formula  symmetry  method  V/N [Å3/atom]
Ni3CuAuAg3Sn4  P2/m  BLYP  19.4